Calculated properties

Calculations on the reaction Co(iPr-amd)* + H* → Co* + HiPr-amd* on Co/Si-terminated CoSi2(110) (HiPr-amd: N,N'-diisopropylacetamidine, iPr-amd: N,N'-diisopropylacetamidinate) with rev-vdW-DF2 yield a Co-N bond length in the transition state (breaking bond) of 2.07 Å, a N-H separation at the saddle point for the nascent bond of 1.41 Å, an absolute value of the transition-state imaginary frequency, frozen slab of 1070 cm^-1, a q_Bader(ads) at the TS of -0.41 e and a ZPVE correction to the forward barrier height of -0.07 eV.